Compound, Space group, Theory, Result
SrTl, Pm-3m, r²SCAN, ε2^inter(3 eV) 4.5; ε2^inter(5 eV) 4.7
potassium gadolinium silver selenide (KGd₂AgSe₄), "Cmcm, no. 63", r2SCAN+rVV10, TN 6.6 K; TMF 12 K; Curie–Weiss temperature -17 K; magnon bandwidth 1.1 meV; spin-wave velocity along the fastest direction 0.53 km/s; minimum spin-wave velocity 0.07 km/s
Y-Ni-Ir-In compound Y₂NiIrIn₄, "Amm2, no. 38", r²SCAN, N(EF) with SOC 0.54 per eV per atom
La₆As₃TeSe₂, "C2/m, no. 12", r2SCAN+rVV10, mean net atomic charge of La from Bader analysis 1.60 e; mean net atomic charge of As from Bader analysis -1.79 e; mean net atomic charge of Te from Bader analysis -1.36 e; mean net atomic charge of Se from Bader analysis -1.44 e
Mn-Cu-Zn compound MnCuZn₂, "Fm-3m, no. 225", r²SCAN, saturation magnetization 0.83 T; spin polarization P at the Fermi energy -22 %
cesium bismuth neptunium sulfide (Cs₃Bi₂NpS₆), "C2/m, no. 12", r2SCAN+rVV10, maximum local spin magnetic moment μ_spin within a sphere 3.66 μB
Sc-Co-Cu-Al compound ScCoCuAl, "F-43m, no. 216", r²SCAN, ε2^inter(0.5 eV) 35; ε2^inter(0.75 eV) 64; ε2^inter(1 eV) 32; ε2^inter(1.25 eV) 23; ε2^inter(1.5 eV) 17; ε2^inter(2 eV) 15
Fe-Rh-Al compound FeRhAl₂, "P4/mmm, no. 123", r²SCAN, "mean ε2 over 800–2500 nm (interband only, no Drude term) 42"
Li-Sn compound Li₇Sn₂, "Cmmm, no. 65", r²SCAN, incompressibility 29 GPa
Pb3Fe2F12, P-1, r2SCAN+U, shortest Fe–F bond length 1.90 Å; shortest Pb–F bond length 2.35 Å
calcium silver phosphide (Ca₆Ag₁₆P), "Im-3m, no. 229", r²SCAN, CIELAB lightness 86; colour parameter a* 3; b* 6; CIELAB chroma C* 7
protactinium zirconium nitride (PaZrN₃), "C2/m, no. 12", r²SCAN, "bandgap (r2SCAN, SOC not included) 1.50 eV"
La-Cu-Sn compound LaCu₂Sn₂, "P4/nmm, no. 129", r²SCAN, real part ε1 of the complex permittivity for 633 nm light -0.34; ε″(633 nm) 19
C₁₆H₁₂I₂, "R-3m, no. 166", r2SCAN+rVV10, modulus of rigidity (G) 8.4 GPa; Young's modulus 20.4 GPa; Poisson's coefficient ν 0.22; ρ_calc 2.28 g/cm³; bulk modulus 10.9 GPa; AU 0.96
Pa-Ru-Ga compound PaRu₃Ga₂, "P-3m1, no. 164", r²SCAN, average volume per atom 15.7 Å^3/atom
Cs3CeAc3S8, R-3m, r2SCAN+rVV10, DOS effective mass md* of the conduction band 27 m0; effective density of states in the conduction band at room temperature 3.5e+21 per cm³; gap to the next-higher conduction band 0.15 eV; hole eff. mass 1.7 m0; valence band DOS mass 4.8 m0; Nv at room temperature 2.7e+20 per cm³
Y2MoO4(SeO3)2, P-1, r2SCAN with spin–orbit coupling, r²SCAN bandgap including SOC 3.47 eV
copper tin sulfide (Cu₃SnS₄), "P-43m, no. 215", r²SCAN, mean net atomic charge of Cu from Bader analysis 0.59 e; mean net atomic charge of Sn from Bader analysis 1.52 e; mean net atomic charge of S from Bader analysis -0.82 e
yttrium nickel telluride (Y₄NiTe₃), "Cmmm, no. 65", r2SCAN+rVV10, shortest Y–Ni bond length 2.74 Å; shortest Y–Te bond length 3.04 Å
C₇H₁₉Cl₂N₃OPtS, "Cc, no. 9", r2SCAN+rVV10 shifted to the HSE06 gap, "refractive index along the b axis at 589 nm 1.68; refractive index at 589 nm in a direction 16° from the a axis 1.70; refractive index (589 nm, 45° from c) 1.78"
La-Pd-Al compound La₅Pd₂Al, "I4/mcm, no. 140", r²SCAN, average volume per atom 29.0 Å^3/atom
yttrium osmium iodide (Y₆OsI₁₀), "P-1, no. 2", r2SCAN+rVV10, energy separation ΔE to the next valence band 0.06 eV
Mg6Cu2Al, Immm, r²SCAN, ε2^inter(3 eV) 4.9; ε2^inter(5 eV) 1.8
potassium beryllium oxide (K₄BeO₃), "P-1, no. 2", r²SCAN, average volume per atom 17.7 Å^3/atom